Simulation summary

Compound	Space group	System	Method	out-of-plane strain ε_⊥ for the (001) orientation [%]
Ge5SiN8	I-4, #82	+0.5% biaxial strain in the (001) plane	PBEsol	-0.594
IrAgCuAl9	P4mm	+2.25% biaxial strain in the (001) plane	PBEsol	-1.959
ZnLiPS4	I-4, #82	-1.5% biaxial strain in the (001) plane	PBEsol	1.919
Ni2Pt2Co2FeMn	P4/mmm, #123	+2.4% biaxial strain in the (001) plane	PBE	-3.221